Calculated properties

- ZnMgBa4As4 (space group No. 23): GGA-PBE largest As–ligand distance in the first coordination shell 2.694 Å
- GaTa2Sc2As (space group No. 22), +0.8% biaxial strain in the (010) plane: GGA-PBE largest As–ligand distance in the first coordination shell 2.810 Å, strain perpendicular to the (010) plane -0.560 %
- Al3GaAs4 (space group No. 10), +1% biaxial strain in the (100) plane: GGA-PBE largest As–ligand distance in the first coordination shell 2.726 Å, strain perpendicular to the (100) plane -0.854 %
- InAl2As2Sb (space group Imm2): GGA-PBEsol largest As–ligand distance in the first coordination shell 2.639 Å
- In2Al3As5 (space group C2), -1% biaxial strain in the (001) plane: GGA-PBEsol largest As–ligand distance in the first coordination shell 2.628 Å, strain perpendicular to the (001) plane 0.864 %
- BAlAsSb (space group No. 25), +1.5% uniaxial strain along [010]: GGA-PBEsol largest As–ligand distance in the first coordination shell 2.442 Å, average strain perpendicular to the loading direction -0.322 %
- AlIn2As3 (space group No. 9), +1% biaxial strain in the (010) plane: GGA-PBEsol largest As–ligand distance in the first coordination shell 2.663 Å, strain perpendicular to the (010) plane -0.660 %
- Rh3Fe3AsP2 (space group No. 6), +2.25% uniaxial strain along [010]: GGA-PBE largest As–ligand distance in the first coordination shell 2.578 Å, average strain perpendicular to the loading direction -0.966 %
- GaAl5As4Sb2 (space group No. 1): GGA-PBE largest As–ligand distance in the first coordination shell 2.525 Å
- AsSb3Se3Te3 (space group No. 8), at 6 GPa: PBE+D3(BJ) largest As–ligand distance in the first coordination shell 2.675 Å, volume change -12.96 %
- Y4BiAsO4 (space group C2/m), -1.5% uniaxial strain along [010]: GGA-PBEsol largest As–ligand distance in the first coordination shell 3.817 Å, average strain perpendicular to the loading direction 0.521 %
- Ga8In2As5Sb5 (space group No. 8), -1% biaxial strain in the (001) plane: GGA-PBEsol largest As–ligand distance in the first coordination shell 2.616 Å, strain perpendicular to the (001) plane 0.709 %
- In7N2P3As2 (space group No. 8), -1% biaxial strain in the (010) plane: GGA-PBEsol largest As–ligand distance in the first coordination shell 2.622 Å, strain perpendicular to the (010) plane 0.791 %
- NiAs2 (space group No. 15), +3% uniaxial strain along [001]: GGA-PBEsol largest As–ligand distance in the first coordination shell 2.496 Å, average strain perpendicular to the loading direction -0.826 %
- B3NPAs (space group No. 8), at 2.5 GPa: GGA-PBEsol largest As–ligand distance in the first coordination shell 2.075 Å, volume change -1.342 %
- Mg2AsO5 (space group Pnnm), -1% uniaxial strain along [010]: GGA-PBEsol largest As–ligand distance in the first coordination shell 1.712 Å, average strain perpendicular to the loading direction 0.242 %